DFT results

Compound  Space group  Case  Method  Largest lasting magnetic moment of any d shell in the paramagnetic regime [μB]  Maximum equal-time d-shell moment [μB]  Mass enhancement m*/m
AlIrRuZr  F-43m  (1 1 0) surface, film thickness 4.4 Å  PBEsol+DMFT  0.134  1.479  1.105